First-principles data

PBE+U run on Cu2CdZnF8 [Cccm, #66] (remark: doubtful: it includes the strain energy of another functional's geometry) finished: ΔE vs. I422 order = -2.685 meV/atom
revTPSS run on CsRbAg2F6 [P4/mmm], P4/mmm order with 33% unlike pairs (remark: doubtful: it includes the strain energy of another functional's geometry) finished: ΔE vs. I422 order = -0.391 meV/atom